Simulation summary

When Ag6GeSO8 in I41/amd (+0.5% biaxial strain in the (001) plane) is calculated with SevenNet-l3i5 (machine-learned potential), the strain energy per atom is 0.132 meV atom⁻¹ and the average in-plane stress (tensile positive) is 0.282 GPa.

When Cd₂SnPbPAs₃ in P1 (+2% (001) biaxial strain) is calculated with PET-OMat-S (machine-learned potential), the strain energy per atom is 4.142 meV atom⁻¹ and the average in-plane stress (tensile positive) is 1.101 GPa.

When TaMn₂Ga in P4/mmm (+3.6% biaxial strain in (001), no Poisson relaxation) is calculated with PET-OMat-S (machine-learned potential), the strain energy per atom is 39.69 meV atom⁻¹ and the average in-plane stress (tensile positive) is 12.02 GPa.

When LaRu₂GeSi in I4mm (+1.5% (001) biaxial strain) is calculated with PET-MAD-S 1.6 (machine-learned potential), the strain energy per atom is 4.395 meV atom⁻¹ and the average in-plane stress (tensile positive) is 2.676 GPa.

When Ta3CrAl2C2 in P3m1 (+3% biaxial strain in the (0001) plane, other dimensions held) is calculated with SevenNet-l3i5 (machine-learned potential), the strain energy per atom is 29.70 meV atom⁻¹ and the average in-plane stress (tensile positive) is 10.71 GPa.

We ran SevenNet-l3i5 (machine-learned potential) on Fe3PtPdNi7 in Pmmm (+1.8% shear strain between [010] and [001]) and found that its strain energy per atom is 1.207 meV atom⁻¹ and its shearing stress (τ) is 1.808 GPa.

When NbNi2Al8 in Immm (+4.5% biaxial strain in the (100) plane) is calculated with r2SCAN+rVV10, the strain energy per atom is 33.89 meV atom⁻¹ and the average in-plane stress (tensile positive) is 7.806 GPa.

We ran PBEsol on Ruddlesden–Popper Li₂SrNb₂O₇ in I4/mmm (+0.5% (001) biaxial strain) and found that its strain energy per atom is 0.581 meV atom⁻¹ and its average in-plane stress (tensile positive) is 1.681 GPa.

When ZrP₂O₆H₂ in P-3m1 (-0.8% (0001) biaxial strain) is calculated with rev-vdW-DF2, the strain energy per atom is 0.994 meV atom⁻¹ and the average in-plane stress (tensile positive) is -1.595 GPa.

We ran PET-OMAD-S (machine-learned potential) on Ti₂GaC MAX phase in P6₃/mmc (uniaxial strain ∥ [0001]: -1.2%) and found that its strain energy per atom is 1.340 meV atom⁻¹ and its uniaxial stress σ (positive in tension) is -2.712 GPa.

When zinc metasilicate in Ibam (uniaxial strain ∥ [001]: -2%) is calculated with PET-OMat-S (machine-learned potential), the strain energy per atom is 3.049 meV atom⁻¹ and the uniaxial stress σ (positive in tension) is -3.326 GPa.

We ran r²SCAN on RbInI₄O₁₂ in C2 (-0.5% (001) biaxial strain) and found that its strain energy per atom is 0.277 meV atom⁻¹ and its average in-plane stress (tensile positive) is -0.260 GPa.